{"formula": "intermetallic La2Pd6Sn (10-11)", "sg": "P-3m1", "case": "3.9 Å thin film", "xc": "r2SCAN+D3(BJ)-ATM", "γ_surf [J m-2]": 1.3}